Calculated properties

When trigonal Hg3CrO5 (P3) is calculated with G0W0 with spin-orbit coupling, the computed bandgap energy is 3.00 eV.

We ran an optimally tuned hybrid (PBE-based, with a spin-orbit correction) on tetragonal MgZnO2 (I41/amd) and found that its computed energy difference ΔEg between the smallest direct and fundamental band gaps using the optimally tuned (OT) hybrid is 1.10 eV.